- CuAg2Sn4 [C2/m]: r²SCAN mean distance between the copper site and the 8 closest atoms 2.736 Å